Q: What does r2SCAN+rVV10 give for the B20 CoSi(001) / one sheet of graphene / B20 CoSi(001) junction (bottom→top, matched at 4:15:4 surface cells, ≤ 1.5% strain, relative twists 7° then 7° between adjacent close-packed rows, zigzag edge direction of the sheet) (remark: an idealized interface; a lower structure may exist)?
A: The net areal charge density σ_Bader of the lower CoSi is 0.1 e/nm², the net Bader charge per area of the graphene is -0.2 e/nm² and the Bader net charge per unit area, upper CoSi is 0.1 e/nm².